Simulation summary

## Al₃Ru₆TaTi₂ (space group P3̄m1, #164), neutral V_Ru center (next to 4 Al, 3 Ta and 1 Ti), periodic cell with 36 atoms
PBEsol results
mean density of states in a window of roughly ±0.4 eV centred on E_F: 0.649 states/eV per atom

## ordered MnCoSi₀.₅Ge₀.₅(112̄0) slab (space group P6̄m2, #187), t_film = 4.0 Å
PBEsol results
average nearest-neighbor distance ⟨d_NN⟩: 2.427 angstrom
slab thickness between the outermost nuclei: 2.469 angstrom
min. internuclear distance: 2.374 angstrom

## AgRb₂PS₄(100) slab (space group P1̄, #2), t_film = 11.5 Å
rev-vdW-DF2 results
VBM depth below vacuum: 4.3 eV

## PdYBC (space group P4/nmm, #129), neutral Pd_Y center, 32-atom supercell, referenced to the pure elements
HSE06 results
remark: doubtful: it includes the strain energy of another functional's geometry
defect formation energy: 4.9 eV

## ZnBi2F8 (space group C2/m), (010) surface, 7.3 Å film
HSE06 results
calculated smallest direct gap: 5.934 eV

## Mg₂SrAs₂(112̄0) slab (space group P3̄m1, #164), t_film = 17.6 Å
HSE06 results
calculated smallest direct gap: 1.951 eV

## CoMgAs(110) slab (space group Pnma, #62), t_film = 10.1 Å
r²SCAN+rVV10 results
remark: doubtful
mean density of states in a window of roughly ±0.2 eV centred on E_F: 0.359 states/eV per atom
spin polarization near the Fermi level: 1.39 %
largest local magnetic moment (spin contribution): 1.592 Bohr magnetons

## Ir2CuO6 (space group P42/mnm), S substituting for O (site 1 of 2), 1 in 24
HSE06 results
remark: doubtful: the cells may differ in a second way, such as a distortion that only some of them made, so their differences needn't come from the stated change
mean density of states in a window of roughly ±0.4 eV centred on E_F: 0.293 states/eV per atom

## LiCaAlN2 (space group P21/c), Ag substituting for Ca, 1 in 8
optPBE-vdW results
calculated widest band gap in the vicinity of the Fermi level: 2.405 eV
calculated electronic gap between occupied and empty levels: 0.000 eV

## Cu₃Ge(100) slab (space group I4/mmm, #139), t_film = 7.3 Å
HISS results
remark: doubtful: it includes the strain energy of another functional's geometry
specific surface energy: 1.2 J/m2

## TaCu3Zn2 (space group P4/mmm), neutral Zn-on-Cu antisite (14-fold site), 24-atom cell, from the pure elements
MACE-MPA-0 (machine-learned potential) results
defect formation energy: 0.2 eV

## Sn3Ge9Si2 (space group P1), neutral Ge vacancy (site 8 of 9), 28-atom cell, from the pure elements
PET-OMat-S (machine-learned potential) results
defect formation energy: 1.5 eV

## SnZnSe2 (space group Pmmn), neutral O interstitial, 32-atom cell, from the pure elements
rMS-RPBEl results
remark: doubtful: it includes the strain energy of another functional's geometry
defect formation energy: -0.3 eV

## Al₆CuAg (space group Fm3̄m, #225), Pt_Cu center, 1 out of 4
HSE12 results
remark: doubtful
mean density of states in a window of roughly ±0.4 eV centred on E_F: 0.314 states/eV per atom

## ScCaSe₂ (space group P4/mmm, #123)
MACE-MPA-0 (machine-learned potential) results
frequency of the lowest Γ-point optical mode (negative values denote imaginary frequencies): 84.62 cm-1

## Pt₇ScCa₂P₃ (space group I4̄m2, #119), neutral Pt_P center (4-fold site), 26-atom supercell, referenced to the pure elements
PET-OMat-S (machine-learned potential) results
defect formation energy: 2.3 eV

## Pd4Ni2Ge2Si (space group Amm2), (010) surface, 5.4 Å film
PBEsol results
specific surface energy: 1.8 J/m2

## WTaSi₄ (space group P4/mmm, #123)
SOGGA results
mean density of states in a window of roughly ±0.2 eV centred on E_F: 0.210 states/eV per atom

## Sn₃As₂Se₆ (space group P3̄, #147), Ag_Sn center (6-fold site), 1 out of 9
PBEsol results
ΔE_sub: 0.5 eV

## Ga₃Mn₃Pt₂PdBa₃ (space group Cm, #8)
HSE06 results
net magnetization: 1.0 μ_B/atom

## GaAuPt₆ (space group P4/mmm, #123), Li_Au center, 1 out of 4
PET-OMAD-S (machine-learned potential) results
ΔE_sub: -1.6 eV

## CrMn₄O₈ (space group C2/m, #12), neutral Mnᵢ center, periodic cell with 26 atoms
r²SCAN+rVV10 results
remark: not the ground state
mean density of states in a window of roughly ±0.4 eV centred on E_F: 0.237 states/eV per atom
spin polarization near the Fermi level: 80.56 %
total spin moment m_s of the cell: 43 Bohr magnetons
largest local magnetic moment (spin contribution): 4.127 Bohr magnetons

## Al₁₆Ir₇Ti₆ (space group Fm3̄m, #225), Cd_Al center (13-fold site), 1 out of 16
HSE12 results
remark: doubtful
mean density of states in a window of roughly ±0.4 eV centred on E_F: 0.412 states/eV per atom

## Ag₂AuPt(110) slab (space group Pmm2, #25), t_film = 9.2 Å
vdW-DF-cx results
remark: doubtful
mean density of states in a window of roughly ±0.2 eV centred on E_F: 0.376 states/eV per atom